Computed values

As measured, SiO2 (amorphous) has an electron mass of 0.5 m_e (film, tunnelling effective mass, thermally grown thin oxide, Fowler-Nordheim tunnelling). According to PBE, β-quartz silica (-2.4% biaxial strain parallel to (0001)) has a m_e* of 0.53 m0.

At the PBE+D3(BJ) level, In9Ga3Se6TeS5 [P31m] shows a m_e* of 0.11 m0.

According to PBEsol, an atomically thin sheet of HgPbSe2 (biaxially strained in plane by +0.75%) has a m_e* of 0.04 m0.

At the PBEsol level, In3N6Sc2Y [#44] shows a m_e* of 0.26 m0.

At the r²SCAN+D3(BJ) level, Al2InN6Sc3 [#8] shows a m_e* of 0.50 m0.

According to PBEsol, S4Sc2Zn thiospinel has a m_e* of 0.24 m0.

At the PBEsol level, O6Pb2SnTi [#38] shows a m_e* of 1.13 m0.

According to PBE, hafnium oxide [#29] has a m_e* of 1.98 m0.

According to PBE, ordered Ge1.5Si1.5N4 [#5] has a m_e* of 0.34 m0.

At the PBEsol level, Al2BaHfO6 [#123] shows a m_e* of 0.53 m0.

According to PBEsol, ordered Ge0.125Si0.875 [#25] (under +3% shear between [100] and [010]) (remark: doubtful: the gap is so narrow that the bands may be inverted) has a m_e* of 0.27 m0.

At the r2SCAN level, Mg3HgS2Se2 [Cm] shows a m_e* of 0.19 m0.

According to r2SCAN, HfO6Sr2Ti [#25] ((001) plane strained biaxially by +3%, remaining dimensions unchanged) has a m_e* of 1.63 m0.

According to optB88-vdW, BN2Sc [#25] (remark: doubtful) has a m_e* of 3.97 m0.

At the PBE level, clinoenstatite-type magnesium metagermanate shows a m_e* of 0.35 m0.

According to PBEsol, GeLi8O8Si [#38] (+1.6% strain along [010], no Poisson relaxation) has a m_e* of 0.63 m0.